* monoclinic Rb2Zn3O4 in C2/c, monoclinic: DFT-r2SCAN magnetic moment 0.00 μB per atom
* tetragonal NaLiS in P4/nmm, tetragonal: HSE06+D3 magnetic moment 0.00 μB per atom
* monoclinic Zn2NiSeO6 in C2/c, monoclinic: r2SCAN+U (remark: the magnetic order is undecided) magnetic moment 0.20 μB per atom
* tetragonal Li2PbGeO4 in I-42m, tetragonal: DFT-HSE06 magnetic moment 0.00 μB per atom
* cubic Th4Rh12Ga in Im-3m, cubic: DFT-r2SCAN magnetic moment 0.00 μB per atom
* TmPO4 in I41/amd: r2SCAN+rVV10 (remark: 4f moments left out) magnetic moment 0.00 μB per atom
* orthorhombic Sc2SnO5 in Amm2, orthorhombic: DFT-r2SCAN magnetic moment 0.00 μB per atom
* LiBeAs in P4/nmm: rev-vdW-DF2 magnetic moment 0.00 μB per atom
* orthorhombic CsLaZnTe3 in Cmcm, orthorhombic: DFT-r2SCAN magnetic moment 0.00 μB per atom
* LaCoGe3 in I4mm: r2SCAN+rVV10 magnetic moment 0.00 μB per atom
* hexagonal Sc4AsTe3 in P63/mmc, hexagonal: r2SCAN+rVV10 magnetic moment 0.00 μB per atom
* hexagonal CuNbTe2 in P63mc, hexagonal: rev-vdW-DF2 magnetic moment 0.00 μB per atom
* rhombohedral Sr3BiO6 in R-3, rhombohedral: DFT-r2SCAN magnetic moment 0.10 μB per atom
* monoclinic ordered Mg0.25Cd0.25Zn0.5O in Pc, monoclinic: DFT-HSE06 magnetic moment 0.00 μB per atom
* orthorhombic Pt6Cu5Sn in Immm, orthorhombic: r2SCAN+rVV10 magnetic moment 0.00 μB per atom
* orthorhombic NaGe2N3 in Cmc21, orthorhombic: DFT-HSE06 magnetic moment 0.00 μB per atom
* cubic KAg3S2 in Fd-3m, cubic: r2SCAN+rVV10 magnetic moment 0.00 μB per atom
* trigonal YMn2O6 in P-31m, trigonal: DFT-r2SCAN magnetic moment 0.56 μB per atom
* rhombohedral RbIrS2 in R-3m, rhombohedral: r2SCAN+rVV10 magnetic moment 0.00 μB per atom
* Zr3O3N2 in Cmcm: HSE06+D3 magnetic moment 0.00 μB per atom
* tetragonal indium monotelluride in I4/mcm, tetragonal: DFT-PBEsol magnetic moment 0.00 μB per atom
* orthorhombic BaCd4Ge2 in Cmmm, orthorhombic: DFT-r2SCAN magnetic moment 0.00 μB per atom
* Nd3AsSe2 in Immm: r2SCAN+rVV10 (remark: 4f moments left out) magnetic moment 0.00 μB per atom
* orthorhombic NbNiP in Pnma, orthorhombic: r2SCAN+rVV10 magnetic moment 0.00 μB per atom